formula & symmetry & system & theory & result \\
\hline
gold aluminum sulfide (AuAlS$_{2}$) & No. 166 & neutral gold vacancy, 64 atoms per supercell, pure elements as reference & PET-OMAD-S (machine-learned potential) & formation energy 0.5 eV \\
hafnium zirconium titanium nitride (HfZr$_{2}$Ti$_{3}$N$_{6}$) & No. 10 & neutral carbon interstitial, 24 atoms per supercell & vdW-DF2 & density of states within about 0.4 eV of the Fermi level 0.383 states/eV per atom \\